{"formula": "W2Mo3S6Se4", "sg": "Cm", "xc": "HISS+SOC", "calculated minimum direct band gap [eV]": 1.978, "m_h* (harmonic average over directions) [m_e]": 0.682}
{"formula": "In₆As₅P", "sg": "P31m", "xc": "GFN1-xTB (tight binding)", "v_L (polycrystal) [km/s]": 3.733, "shear sound speed (polycrystalline) [km/s]": 1.676, "θ_D^el [K]": 185.8}
{"formula": "Nb₃VN₄", "sg": "P3m1", "case": "neutral point defect Vac_Nb (site 3 of 3), 32-atom supercell, referenced to the pure elements", "xc": "PBEsol", "E_form [eV]": 3.4}
{"formula": "Hg₃ZnS₂Se₂", "sg": "Pmm2", "case": "point defect As_Se, 1 of 8 replaced", "xc": "HSE06", "calculated max. energy gap near E_F [eV]": 0.356, "calculated HOMO-LUMO gap [eV]": 0.000}
{"formula": "LuCuIn", "sg": "P-62m", "xc": "PBEsol", "remark": "without LO-TO splitting", "maximum zone-center phonon frequency (no LO-TO splitting) [cm-1]": 194}
{"formula": "MgV₂Ir₃(101) slab", "sg": "P4/mmm", "case": "film thickness 8.2 Å", "xc": "r²SCAN+SOC", "density of states within about 0.2 eV of the Fermi energy [states/eV per atom]": 0.757}
{"formula": "Zr₄PtZn", "sg": "C2/m", "xc": "PBEsol", "shortest interatomic distance d_min [angstrom]": 2.854}
{"formula": "La₂AsTe", "sg": "R3m", "case": "point defect Br_Te, 1 of 13 replaced", "xc": "HSE06", "remark": "doubtful: it includes the strain energy of another functional's geometry", "substitution energy [eV]": 0.1}
{"formula": "SrPb₃Ti₄O₁₂", "sg": "Amm2", "case": "neutral point defect V_Pb (site 1 of 3), 40-atom supercell, referenced to the pure elements", "xc": "PBEsol", "E_form [eV]": 4.0}
{"formula": "La₂H₂Cl₃I", "sg": "P3m1", "case": "point defect F_Cl (site 2 of 3), 1 of 12 replaced", "xc": "HSE06+D3", "cell parameter a [angstrom]": 4.057, "length of lattice vector c [angstrom]": 13.86, "average distance from the dopant site to its 6 nearest neighbors [angstrom]": 2.566, "relative change in volume per atom [%]": -1.107}
{"formula": "TaNb2Ru5", "sg": "Pbam", "case": "(100) surface, 8.1 Å film", "xc": "PBEsol", "calculated bandgap [eV]": 0.0}
{"formula": "Fe₁₃Ge₃", "sg": "Pm3̄m", "case": "point defect Mo_Fe (site 1 of 4), 1 of 26 replaced", "xc": "GAM", "remark": "doubtful: it includes the strain energy of another functional's geometry", "substitution energy [eV]": 1.2}
{"formula": "Fe₄CoAl₂", "sg": "R3̄m", "xc": "HSE06", "density of states within about 0.4 eV of the Fermi energy [states/eV per atom]": 0.414, "spin polarization around the Fermi energy [%]": -42.77, "maximum site-projected spin moment [μB]": 2.949}
{"formula": "SbAsTe₃", "sg": "Pnma", "xc": "r²SCAN+D3(BJ)", "calculated max. energy gap near E_F [eV]": 0.598, "calculated HOMO-LUMO gap [eV]": 0.598}
{"formula": "CsPbI3", "sg": "Cmcm", "case": "neutral Pb vacancy, 30-atom cell", "xc": "HSE06", "remark": "doubtful: the moment doesn't fit the electron count, so bands are partly filled on this k-mesh", "calculated max. energy gap near E_F [eV]": 2.541, "calculated HOMO-LUMO gap [eV]": 0.000, "net spin magnetic moment per cell [μB]": 1.001, "maximum site-projected spin moment [μB]": 0.296}
{"formula": "L12 TiPd₃", "sg": "Pm3̄m", "case": "point defect Li_Ti, 1 of 8 replaced", "xc": "LDA", "remark": "doubtful: the average over energy may be far from the value at the Fermi level itself, and can even change the other way", "density of states within about 0.4 eV of the Fermi energy [states/eV per atom]": 0.446}
{"formula": "NbSiSb(100) slab", "sg": "P4/nmm", "case": "film thickness 9.1 Å", "xc": "LDA", "workfunction [eV]": 4.6}
{"formula": "Ni₁₂AlAgCu₂", "sg": "P1̄", "xc": "HISS", "remark": "doubtful: it includes the strain energy of another functional's geometry", "Ni₆AgCu–Ni₆AlCu mixing energy (C2/m endmembers as reference) [meV/atom]": 18.57}
{"formula": "ZrSnSe4", "sg": "Cmc21", "case": "sheet, 1 layer", "xc": "MS-PBEl", "E_vac − E_CBM [eV]": 4.0}
{"formula": "LaIr₃Rh₂", "sg": "Cmmm", "xc": "optPBE-vdW", "calculated bandgap [eV]": 0.0}
{"formula": "CsRbCu2F6", "sg": "I422", "xc": "MS2", "remark": "doubtful: it includes the strain energy of another functional's geometry", "formation energy from the elements [eV/atom]": -2.0}
{"formula": "Ta2NbSbO10", "sg": "Pm", "xc": "PBEsol", "formation energy from the elements [eV/atom]": -2.4}
{"formula": "Ca₃Au₄Zn₂In₂", "sg": "P3̄m1", "case": "neutral point defect In_Zn, 33-atom supercell, referenced to the pure elements", "xc": "SG4", "remark": "doubtful: it includes the strain energy of another functional's geometry", "E_form [eV]": -0.3}
{"formula": "La2AlSi", "sg": "P21/m", "case": "(110) surface, 10.0 Å film", "xc": "HSE06", "workfunction [eV]": 2.7}